formula & symmetry & theory & interband contribution to ε$_{2}$ at 0.5 eV & interband contribution to ε$_{2}$ at 0.75 eV & interband contribution to ε$_{2}$ at 1 eV & interband contribution to ε$_{2}$ at 1.25 eV & interband contribution to ε$_{2}$ at 1.5 eV & interband contribution to ε$_{2}$ at 2 eV \\
\hline
Ba$_{3}$C$_{4}$Ir & C2/m & r2SCAN meta-GGA & 5.4 & 1.3 & 0.81 & 2.7 & 4.3 & 12 \\